DFT results

Calculations on In2LaRh2Zn (Cccm) with PET-OMat-S (machine-learned potential) yield a G_VRH of 31.31 GPa, an E_VRH of 84.60 GPa, a maximum zone-centre phonon frequency ω_max of the modelled cell of 241.4 cm⁻¹, a Poisson's ratio from the Hill-averaged bulk and shear moduli of 0.351, an isotropic aggregate V_P of 3.990 km s⁻¹ and a speed of sound (shear waves, polycrystal) of 1.912 km s⁻¹.

Calculations on CdHgS4Zn2 (Cm) with Stillinger-Weber (force field) yield a G_VRH of 29.37 GPa, an E_VRH of 78.26 GPa, a Poisson's ratio from the Hill-averaged bulk and shear moduli of 0.332, an isotropic aggregate V_P of 4.681 km s⁻¹, a speed of sound (shear waves, polycrystal) of 2.347 km s⁻¹ and a Debye temperature from elastic wave velocities of 278.6 K.

With PBEsol, we obtain for Cd2PoS (I-42d) a G_VRH of 13.62 GPa, an E_VRH of 37.25 GPa, a c11 of 57.98 GPa, a c12 of 40.77 GPa, a c13 of 41.65 GPa and a c33 of 56.45 GPa.

Calculations on Ba2SrAs2 (P-3m1) with MACE-MPA-0 (machine-learned potential) yield a G_VRH of 9.67 GPa, an E_VRH of 25.77 GPa, a c11 of 50.48 GPa, a c12 of 28.43 GPa, a c13 of 23.04 GPa and a c33 of 21.31 GPa.